| formula | space group | functional | remark | result |
|---|---|---|---|---|
| FeAsP | Pmn21 | r²SCAN | signs depend on the cell's orientation | piezoelectric charge constant (d15) -1.9 pC/N; piezoelectric charge constant (d24) -0.1 pC/N; piezoelectric charge constant (d31) -0.5 pC/N; piezoelectric charge constant (d32) -0.1 pC/N; piezoelectric charge constant (d33) 0.0 pC/N |
| Rb2Ca2Si3O9 | Pc | r²SCAN | signs depend on the cell's orientation | piezoelectric charge constant (d11) 2.1 pC/N; piezoelectric charge constant (d12) -0.6 pC/N; piezoelectric charge constant (d13) 0.5 pC/N; piezoelectric charge constant (d15) 2.2 pC/N; piezoelectric charge constant (d24) -10.5 pC/N; piezoelectric charge constant (d26) 2.6 pC/N |
| Ti2FeMnO6 | P1, No. 1 | PBEsol+U | signs depend on the cell's orientation | piezoelectric charge constant (d21) 0.0 pC/N; piezoelectric charge constant (d22) -0.5 pC/N; piezoelectric charge constant (d23) 0.4 pC/N; piezoelectric charge constant (d24) -2.6 pC/N; piezoelectric charge constant (d25) -2.6 pC/N; piezoelectric charge constant (d26) -2.7 pC/N |
| Cu3P11 | Cm | r²SCAN | signs depend on the cell's orientation | piezoelectric charge constant (d11) -0.7 pC/N; piezoelectric charge constant (d12) 0.1 pC/N; piezoelectric charge constant (d13) 0.2 pC/N; piezoelectric charge constant (d15) -1.2 pC/N; piezoelectric charge constant (d24) -0.4 pC/N; piezoelectric charge constant (d26) 1.6 pC/N |
| LaCaSrSbO6 | Pc, No. 7 | r²SCAN | signs depend on the cell's orientation | piezoelectric charge constant (d11) 1.5 pC/N; piezoelectric charge constant (d12) -0.4 pC/N; piezoelectric charge constant (d13) -0.4 pC/N; piezoelectric charge constant (d15) 3.1 pC/N; piezoelectric charge constant (d24) -2.9 pC/N; piezoelectric charge constant (d26) 0.5 pC/N |
| GeSbP | Pm | r2SCAN+rVV10 and r2SCAN | signs depend on the cell's orientation | piezoelectric charge constant (d31) -0.9 pC/N; piezoelectric charge constant (d32) -2.6 pC/N; piezoelectric charge constant (d33) 10.6 pC/N; piezoelectric charge constant (d35) -2.6 pC/N |
| MgGeSb2 | I-42d, No. 122 | r2SCAN+rVV10 and r2SCAN | signs depend on the cell's orientation | piezoelectric charge constant (d14) 1.7 pC/N; piezoelectric charge constant (d36) -0.9 pC/N |
| ZnHgSe2 | Pmn21, No. 31 | r2SCAN+rVV10 and r2SCAN | signs depend on the cell's orientation | piezoelectric charge constant (d15) 13.3 pC/N; piezoelectric charge constant (d24) 12.4 pC/N; piezoelectric charge constant (d31) 3.8 pC/N; piezoelectric charge constant (d32) 2.0 pC/N; piezoelectric charge constant (d33) -5.1 pC/N |
| SnMgSr2O5 | Cmc21, No. 36 | r²SCAN | signs depend on the cell's orientation | piezoelectric charge constant (d15) 4.1 pC/N; piezoelectric charge constant (d24) 1.8 pC/N; piezoelectric charge constant (d31) -0.5 pC/N; piezoelectric charge constant (d32) -5.1 pC/N; piezoelectric charge constant (d33) 22.8 pC/N |
| InCuSiS4 | I-4, No. 82 | r²SCAN | signs depend on the cell's orientation | piezoelectric charge constant (d14) 4.2 pC/N; piezoelectric charge constant (d15) 2.1 pC/N; piezoelectric charge constant (d31) 3.9 pC/N; piezoelectric charge constant (d36) 12.5 pC/N |
| Ga5As3S3 | Pmm2, No. 25 | r²SCAN | signs depend on the cell's orientation | piezoelectric charge constant (d15) -7.1 pC/N; piezoelectric charge constant (d24) -5.3 pC/N; piezoelectric charge constant (d31) -1.7 pC/N; piezoelectric charge constant (d32) 0.6 pC/N; piezoelectric charge constant (d33) 0.5 pC/N |
| TiPdNi2O6 | R3, No. 146 | r2SCAN+U and HSE06 | signs depend on the cell's orientation | piezoelectric charge constant (d11) -1.4 pC/N; piezoelectric charge constant (d14) -6.6 pC/N; piezoelectric charge constant (d15) 10.9 pC/N; piezoelectric charge constant (d22) 2.5 pC/N; piezoelectric charge constant (d31) -1.2 pC/N; piezoelectric charge constant (d33) 5.8 pC/N |
| In6Ca2BaO12 | P-6, No. 174 | r²SCAN | signs depend on the cell's orientation | piezoelectric charge constant (d11) -0.4 pC/N; piezoelectric charge constant (d22) 2.0 pC/N |
| chalcopyrite CuBS2 | - | r²SCAN | signs depend on the cell's orientation | piezoelectric charge constant (d14) -0.4 pC/N; piezoelectric charge constant (d36) -2.0 pC/N |
| SnCo4Se8 | F-43m, No. 216 | r²SCAN | signs depend on the cell's orientation | piezoelectric charge constant (d14) 1.2 pC/N |
| ScNiTeO6 | P42nm, No. 102 | r2SCAN+U and HSE06 | signs depend on the cell's orientation | piezoelectric charge constant (d15) -12.0 pC/N; piezoelectric charge constant (d31) -2.2 pC/N; piezoelectric charge constant (d33) 2.0 pC/N |
| Ni2ZrMgSb2 | I-42d, No. 122 | r²SCAN | signs depend on the cell's orientation | piezoelectric charge constant (d14) 1.8 pC/N; piezoelectric charge constant (d36) 2.2 pC/N |
| BeZn2MgO4 | I-42m, No. 121 | r²SCAN | signs depend on the cell's orientation | piezoelectric charge constant (d14) -6.7 pC/N; piezoelectric charge constant (d36) -10.5 pC/N |
| Al4InAgTe8 | C2, No. 5 | r2SCAN+rVV10 and r2SCAN | signs depend on the cell's orientation | piezoelectric charge constant (d34) -3.4 pC/N; piezoelectric charge constant (d36) -0.8 pC/N |
| Sb2O5C | Cm, No. 8 | r2SCAN+rVV10 and r2SCAN | signs depend on the cell's orientation | piezoelectric charge constant (d11) -4.6 pC/N; piezoelectric charge constant (d12) 3.1 pC/N; piezoelectric charge constant (d13) -12.9 pC/N; piezoelectric charge constant (d15) 41.6 pC/N; piezoelectric charge constant (d24) 51.8 pC/N; piezoelectric charge constant (d26) 4.3 pC/N |
| Ti6Sr2O11N2 | Cm, No. 8 | r²SCAN | signs depend on the cell's orientation | piezoelectric charge constant (d31) -0.1 pC/N; piezoelectric charge constant (d32) 0.7 pC/N; piezoelectric charge constant (d33) 1.5 pC/N; piezoelectric charge constant (d35) -12.7 pC/N |
| SnCuHo3S7 | P63, No. 173 | r²SCAN | signs depend on the cell's orientation | piezoelectric charge constant (d14) 2.8 pC/N; piezoelectric charge constant (d15) 5.8 pC/N; piezoelectric charge constant (d31) 4.8 pC/N; piezoelectric charge constant (d33) -14.8 pC/N |
| Ga2Te2Se | Cc, No. 9 | r2SCAN+rVV10 and r2SCAN | signs depend on the cell's orientation | piezoelectric charge constant (d11) 3.3 pC/N; piezoelectric charge constant (d12) 4.0 pC/N; piezoelectric charge constant (d13) -2.9 pC/N; piezoelectric charge constant (d15) 3.3 pC/N; piezoelectric charge constant (d24) 6.4 pC/N; piezoelectric charge constant (d26) -3.1 pC/N |
| Cd7MgO8 | P3m1, No. 156 | r²SCAN | signs depend on the cell's orientation | piezoelectric charge constant (d15) -21.5 pC/N; piezoelectric charge constant (d22) 2.5 pC/N; piezoelectric charge constant (d31) -22.8 pC/N; piezoelectric charge constant (d33) 54.1 pC/N |
| CrBeY3S7 | P63, No. 173 | r2SCAN and HSE06 | signs depend on the cell's orientation | piezoelectric charge constant (d14) -0.5 pC/N; piezoelectric charge constant (d15) 5.2 pC/N; piezoelectric charge constant (d31) 1.1 pC/N; piezoelectric charge constant (d33) -6.8 pC/N |
| NbLaCa2O6 | R3, No. 146 | r²SCAN | signs depend on the cell's orientation | piezoelectric charge constant (d11) 0.1 pC/N; piezoelectric charge constant (d14) 6.9 pC/N; piezoelectric charge constant (d15) 20.5 pC/N; piezoelectric charge constant (d22) 3.7 pC/N; piezoelectric charge constant (d31) -1.3 pC/N; piezoelectric charge constant (d33) 7.6 pC/N |
| FeGa2(PO4)3 | C2 | r2SCAN+U and HSE06 | signs depend on the cell's orientation | piezoelectric charge constant (d14) 1.7 pC/N; piezoelectric charge constant (d16) -8.8 pC/N; piezoelectric charge constant (d21) -5.0 pC/N; piezoelectric charge constant (d22) 5.7 pC/N; piezoelectric charge constant (d23) 0.0 pC/N; piezoelectric charge constant (d25) 0.1 pC/N |
| Cr4MnMgSe8 | F-43m, No. 216 | r2SCAN and HSE06 | signs depend on the cell's orientation | piezoelectric charge constant (d14) -2.6 pC/N |
| TlP5 | Pmc21, No. 26 | r²SCAN | signs depend on the cell's orientation | piezoelectric charge constant (d15) -1.9 pC/N; piezoelectric charge constant (d24) 12.5 pC/N; piezoelectric charge constant (d31) 0.6 pC/N; piezoelectric charge constant (d32) 6.5 pC/N; piezoelectric charge constant (d33) -7.2 pC/N |
| ZnGaAlTe3Se | P1 | r2SCAN+rVV10 and r2SCAN | signs depend on the cell's orientation | piezoelectric charge constant (d21) -0.5 pC/N; piezoelectric charge constant (d22) 0.9 pC/N; piezoelectric charge constant (d23) 0.0 pC/N; piezoelectric charge constant (d24) -0.1 pC/N; piezoelectric charge constant (d25) -1.6 pC/N; piezoelectric charge constant (d26) -0.4 pC/N |
| Mg3Ga2S6 | R3 | r²SCAN | signs depend on the cell's orientation | piezoelectric charge constant (d11) -2.1 pC/N; piezoelectric charge constant (d14) 1.2 pC/N; piezoelectric charge constant (d15) -9.3 pC/N; piezoelectric charge constant (d22) 0.1 pC/N; piezoelectric charge constant (d31) -3.0 pC/N; piezoelectric charge constant (d33) 4.6 pC/N |
| Cu3PSe3S | Cm, No. 8 | r²SCAN | signs depend on the cell's orientation | piezoelectric charge constant (d31) -0.1 pC/N; piezoelectric charge constant (d32) -0.3 pC/N; piezoelectric charge constant (d33) 0.8 pC/N; piezoelectric charge constant (d35) 0.1 pC/N |